DFT results

PuSn2 (P6/mmm); vdW-DF-cx; density of states within about 0.4 eV of the Fermi energy: 2.116 states/eV per atom; spin polarization near the Fermi level: 69.76 %; largest on-site spin moment: 5.472 μB
Hf4ZnSn (P4/nmm), 2 + 2 superlattice; HSEsol; density of states within about 0.4 eV of the Fermi energy: 0.472 states/eV per atom
LaAg2Al2 (I4/mmm); SCAN; density of states within about 0.4 eV of the Fermi energy: 0.594 states/eV per atom
MgZnPb2Bi4 (P4/mmm), 2 + 2 superlattice; HSE; density of states within about 0.4 eV of the Fermi energy: 0.444 states/eV per atom
HgGeSb2 (I-42d); OFR2; density of states within about 0.4 eV of the Fermi energy: 0.115 states/eV per atom
Mn3Co (P-6m2); BEEF-vdW; density of states within about 0.4 eV of the Fermi energy: 1.360 states/eV per atom
CaPt2BiSb (P2_1/m); mBEEF; density of states within about 0.4 eV of the Fermi energy: 0.441 states/eV per atom
NiAuSn4 (P4/mmm); r²SCAN; density of states within about 0.4 eV of the Fermi energy: 0.423 states/eV per atom
VZnAlGa (Pmm2), 4 + 4 superlattice; vdW-DF; density of states within about 0.4 eV of the Fermi energy: 0.579 states/eV per atom
Cr2Ir2CoNi (P-1), 2 + 2 superlattice; r²SCAN; density of states within about 0.4 eV of the Fermi energy: 0.891 states/eV per atom
Ba2Pt2InSnGe4 (P4mm), 1 + 1 superlattice; MS2; density of states within about 0.4 eV of the Fermi energy: 0.359 states/eV per atom
V5Cr (Cmmm); optPBE-vdW; density of states within about 0.4 eV of the Fermi energy: 1.403 states/eV per atom
Y3ZrIr2Rh2 (P4mm), 2 + 2 superlattice; GGA-PBEsol; density of states within about 0.4 eV of the Fermi energy: 0.533 states/eV per atom
LaV2Si2C (P4/mmm); OFR2; density of states within about 0.4 eV of the Fermi energy: 0.652 states/eV per atom
Ti2CoSb (P2_1/m); BEEF-vdW; density of states within about 0.4 eV of the Fermi energy: 0.880 states/eV per atom
V6AlGa (Pm-3), 1 + 1 superlattice; AM05; density of states within about 0.4 eV of the Fermi energy: 1.474 states/eV per atom; largest on-site spin moment: 0.000 μB
Lu2SbAs (R-3m); r²SCAN; density of states within about 0.4 eV of the Fermi energy: 0.127 states/eV per atom
PtSiGe (P4/mmm), 2 + 2 superlattice; GGA-PBEsol; density of states within about 0.4 eV of the Fermi energy: 0.360 states/eV per atom
TaWRh4Ni2 (Amm2), 1 + 1 superlattice; HSE; density of states within about 0.4 eV of the Fermi energy: 0.438 states/eV per atom
TaNbPd (P4/mbm), 1 + 1 superlattice; GGA-PBEsol; density of states within about 0.4 eV of the Fermi energy: 0.926 states/eV per atom
TaNbRu2Co2Al2 (P-4m2), 2 + 2 superlattice; r²SCAN; density of states within about 0.4 eV of the Fermi energy: 0.359 states/eV per atom; spin polarization near the Fermi level: 94.50 %; largest on-site spin moment: 1.241 μB
L12 TiRh3; GGA-PBEsol; density of states within about 0.4 eV of the Fermi energy: 0.891 states/eV per atom
MnFeCo2Si2 (Pmc21), 1 + 1 superlattice; GGA-PBEsol; density of states within about 0.4 eV of the Fermi energy: 0.810 states/eV per atom; spin polarization near the Fermi level: -25.41 %; largest on-site spin moment: 2.666 μB
CrZrTaC3 (Imm2); optPBE-vdW; density of states within about 0.4 eV of the Fermi energy: 0.447 states/eV per atom; spin polarization near the Fermi level: 37.57 %; largest on-site spin moment: 1.978 μB
rock-salt zinc selenide; GGA-PBEsol; density of states within about 0.4 eV of the Fermi energy: 0.340 states/eV per atom
Hf2TaNbCr8 (P-4m2), 1 + 1 superlattice; r²SCAN; density of states within about 0.4 eV of the Fermi energy: 0.644 states/eV per atom
AgCu2I2Br2 (Cmm2), 1 + 1 superlattice; GFN1-xTB (tight binding) (remark: doubtful: the average over energy may be far from the value at the Fermi level itself, and can even change the other way); density of states within about 0.4 eV of the Fermi energy: 1.919 states/eV per atom
PdRu (P-6m2), 1 + 1 superlattice; N12; density of states within about 0.4 eV of the Fermi energy: 1.455 states/eV per atom
FeCoPd3 (R3m); GGA-PBEsol; density of states within about 0.4 eV of the Fermi energy: 1.038 states/eV per atom; spin polarization near the Fermi level: -60.68 %; largest on-site spin moment: 2.912 μB
CrRu2Ga2 (I4/mmm); mBEEF; density of states within about 0.4 eV of the Fermi energy: 0.486 states/eV per atom; spin polarization near the Fermi level: 60.31 %; largest on-site spin moment: 2.667 μB
Fe2MnPt (P-6m2); optB88-vdW; density of states within about 0.4 eV of the Fermi energy: 1.234 states/eV per atom; spin polarization near the Fermi level: -15.73 %; largest on-site spin moment: 3.076 μB
FeCoPt2 (Pmm2); LDA (VWN); density of states within about 0.4 eV of the Fermi energy: 0.981 states/eV per atom; spin polarization near the Fermi level: -31.78 %; largest on-site spin moment: 2.952 μB